| Crystal | Symmetry | System | Method | Remark | Result |
|---|---|---|---|---|---|
| orthorhombic aluminum antimonide AlSb | Cmcm | - | LDA | - | density of states within about 0.2 eV of the Fermi level 0.327 states/eV per atom |
| LaNi2P2 | I4/mmm | - | MS2 | - | density of states within about 0.2 eV of the Fermi level 0.380 states/eV per atom |
| orthorhombic titanium nickel germanide TiNiGe2(100) surface | Pmn21 | 7.7 Å film | LDA | - | density of states within about 0.2 eV of the Fermi level 0.633 states/eV per atom |
| orthorhombic Fe2CoNi intermetallic | Pmmm | (110) surface plane, 8.1 Å film | PBEsol | - | density of states within about 0.2 eV of the Fermi level 1.105 states/eV per atom; spin polarisation near the Fermi level -57.27 %; largest spin moment on one atom 2.721 μB |
| orthorhombic iron nickel boride FeNiB2 | Amm2 | - | LDA | - | density of states within about 0.2 eV of the Fermi level 0.496 states/eV per atom; mean Fermi velocity 2.351 10⁵ m/s; spin polarisation near the Fermi level -6.46 %; largest spin moment on one atom 0.477 μB |
| monoclinic MgPb intermetallic | C2/m | (001) surface plane, 10.7 Å film | PBE | - | density of states within about 0.2 eV of the Fermi level 0.506 states/eV per atom |
| tetragonal barium strontium ruthenium oxide BaSrRuO4(100) surface | I4mm | 9.7 Å film | PBEsol | - | density of states within about 0.2 eV of the Fermi level 0.686 states/eV per atom |
| trigonal ordered Ta0.5Nb1.5Mo(11-20) surface | P-3m1 | 9.1 Å film | LDA | doubtful | density of states within about 0.2 eV of the Fermi level 0.988 states/eV per atom |
| Sc2Co | I4/mcm | (101) surface, 10.5 Å film | r²SCAN | - | density of states within about 0.2 eV of the Fermi level 1.099 states/eV per atom |
| tetragonal TiPdZn2 intermetallic | P4/mmm | - | PBEsol | - | density of states within about 0.2 eV of the Fermi level 0.803 states/eV per atom; mean Fermi velocity 3.439 10⁵ m/s |
| cubic In(001) surface | Im-3m | 7.4 Å film | r²SCAN+D4 | doubtful: the k-mesh, or the interpolation on it, may be too coarse | density of states within about 0.2 eV of the Fermi level 0.345 states/eV per atom |
| orthorhombic NiIrGeSi | Pmm2 | - | PBEsol | - | density of states within about 0.2 eV of the Fermi level 0.291 states/eV per atom; mean Fermi velocity 5.537 10⁵ m/s; shear modulus (Hill average) 83.87 GPa; Young's modulus (Hill average) 221.1 GPa; Poisson's ratio (Hill average) 0.318; longitudinal speed of sound in a polycrystal 5.308 km/s |
| tantalum carbide Ta2C | - | thin film exposing the (10-10) face, about 8 Å thick, with V for the outermost Ta | PBEsol | - | density of states within about 0.2 eV of the Fermi level 0.724 states/eV per atom; spin polarisation near the Fermi level 20.49 %; largest spin moment on one atom 1.191 μB |
| RhO2 | P42/mnm | (100) surface, 4.5 Å film | PBE | - | density of states within about 0.2 eV of the Fermi level 1.062 states/eV per atom |
| SiGe | Iba2 | - | LDA | - | density of states within about 0.2 eV of the Fermi level 0.184 states/eV per atom |
| GaAl3N3P | P3m1 | - | PBE | - | density of states within about 0.2 eV of the Fermi level 0.062 states/eV per atom; shear modulus (Hill average) 79.01 GPa; Young's modulus (Hill average) 200.3 GPa; elastic constant C11 255.6 GPa; elastic constant C12 87.38 GPa; elastic constant C13 85.43 GPa |